First-principles data

PET-MAD-S 1.6 (machine-learned potential) run on MoTaTi₂C₃ [P1] finished: configurational energy relative to the ordered P1̄ structure containing 80% unlike pairs = -3.673 meV/atom